Calculations on Sc2Rh2TeS (P-4m2) with PBEsol+DMFT yield a largest lasting moment of a d shell in the paramagnet of 0.028 μB and a largest instantaneous moment of a d shell of 1.116 μB.
Calculations on CoTiGe (No. 189) (-3.6% [112̄0] uniaxial strain, lateral dimensions fixed) with PBEsol+DMFT yield a largest lasting moment of a d shell in the paramagnet of 0.252 μB, a largest instantaneous moment of a d shell of 1.613 μB and a mass enhancement of the quasiparticles of 1.364.
With PBEsol+DMFT, we obtain for HfZrCo4 (F-43m) a largest lasting moment of a d shell in the paramagnet of 0.247 μB, a largest instantaneous moment of a d shell of 1.477 μB and a mass enhancement of the quasiparticles of 1.417.
Calculations on Ni₆PtPd₂Mn₃ (No. 12) with PBEsol+DMFT yield a largest lasting moment of a d shell in the paramagnet of 3.730 μB and a largest instantaneous moment of a d shell of 3.856 μB.
With PBEsol+DMFT, we obtain for Heusler-type Mn₃Si (under uniaxial strain of -1.2% in the [001] direction) a largest lasting moment of a d shell in the paramagnet of 2.188 μB and a largest instantaneous moment of a d shell of 2.676 μB.
Calculations on In₂V₆N (No. 225) with PBEsol+DMFT yield a largest lasting moment of a d shell in the paramagnet of 0.324 μB, a largest instantaneous moment of a d shell of 1.926 μB and a mass enhancement of the quasiparticles of 1.466.
With PBEsol+DMFT, we obtain for L10 PtMn a largest lasting moment of a d shell in the paramagnet of 3.939 μB and a largest instantaneous moment of a d shell of 4.042 μB.
With PBEsol+DMFT, we obtain for CuIrCoBa (No. 8) a largest lasting moment of a d shell in the paramagnet of 0.965 μB, a largest instantaneous moment of a d shell of 1.638 μB and a mass enhancement of the quasiparticles of 2.310.
Calculations on Co₂MnGe (No. 225) (biaxially strained by -1.5% in the (001) plane) with PBEsol+DMFT yield a largest lasting moment of a d shell in the paramagnet of 3.363 μB and a largest instantaneous moment of a d shell of 3.550 μB.
With PBEsol+DMFT, we obtain for Al₃Fe₂ (No. 164) (remark: not the ground state) a largest lasting moment of a d shell in the paramagnet of 0.975 μB, a largest instantaneous moment of a d shell of 1.917 μB and a mass enhancement of the quasiparticles of 2.238.
With PBEsol+DMFT, we obtain for V₂TaS₆ (No. 148) a largest lasting moment of a d shell in the paramagnet of 0.907 μB, a largest instantaneous moment of a d shell of 1.980 μB and a mass enhancement of the quasiparticles of 1.817.
With PBEsol+DMFT, we obtain for Ti₂Zr₄O₃ (No. 12) a largest lasting moment of a d shell in the paramagnet of 0.072 μB, a largest instantaneous moment of a d shell of 1.522 μB and a mass enhancement of the quasiparticles of 1.094.